First-principles data

| compound | symmetry | system | theory | remark | γ_surf [J m-2] |
|---|---|---|---|---|---|
| monoclinic intermetallic CoCuAl | P2_1/m, No. 11 | (100) slab, thickness t = 11.5 Å | HSE03 | doubtful: it includes the strain energy of another functional's geometry | 1.74 |
| tetragonal intermetallic Nb5WMn4 | P4/mmm, No. 123 | (101) slab, thickness t = 6.0 Å | r²SCAN | doubtful: the cells may be in different spin or electronic states, so their differences needn't come from the stated change | 3.29 |
| cubic intermetallic IrRhZnAl | F-43m, No. 216 | (110) slab, thickness t = 10.5 Å | PET-OMAD-S (machine-learned potential) | - | 2.10 |
| tetragonal manganese oxide (MnO2) | I4/m, No. 87 | (110) slab, thickness t = 6.9 Å | PET-OMat-S (machine-learned potential) | not the ground state | 0.71 |
| tetragonal barium silver bismuth arsenide (BaAg2BiAs) | P4/nmm, No. 129 | (100) slab, thickness t = 7.0 Å | GGA-PBEsol | - | 0.66 |
| orthorhombic intermetallic Zr4TiZn | Cmmm, No. 65 | (100) slab, thickness t = 10.8 Å | r2SCAN+SOC | - | 1.62 |
| L21 ScPd2Al | - | (110) slab, thickness t = 11.1 Å | PET-MAD-S 1.6 (machine-learned potential) | - | 1.38 |
| wolframite-type FeVO4 | P2/c | (001) surface, 9.5 Å film | GGA-PBEsol | not the ground state | 0.91 |